DFT results

Within rev-vdW-DF2, the CH₂CO* fragmentation step giving CH₂* + CO* on an Ru(0001) slab (remark: not checked against measurements) is found to have a reaction energy for separately adsorbed reactants and products of -0.65 eV.
the Mo(CH₂CHCH₂)(CO)* fragmentation step giving Mo(CH₂CHCH₂)* + CO* on an Mo(111) slab was studied in rev-vdW-DF2 (remark: this method puts whole depositions too far uphill), where its reaction energy for separately adsorbed reactants and products equals -0.13 eV.